Crystal; Symmetry; Theory; Result
triclinic VWO4; P-1, triclinic; r2SCAN+U; "avg. Bader vol. (V) 8.0 Å^3; avg. Bader vol. (W) 9.8 Å^3; avg. Bader vol. (O) 11.9 Å^3"
rhombohedral YMgPd4Al2; R-3m, rhombohedral; DFT-r2SCAN; "avg. Bader vol. (Y) 15.0 Å^3; avg. Bader vol. (Mg) 5.0 Å^3; avg. Bader vol. (Pd) 24.1 Å^3; avg. Bader vol. (Al) 9.1 Å^3"